crystal  theory  C–C distance at the transition state (breaking bond) [Å]  ν_imag of the transition state (magnitude, slab frozen) [cm⁻¹]  q_ads(TS), net Bader charge [e]  ZPE correction to the forward barrier [eV]
surface reaction CCHCO_ads → CHC_ads + CO_ads over Ir(100)  rev-vdW-DF2  1.69  365  -0.49  -0.05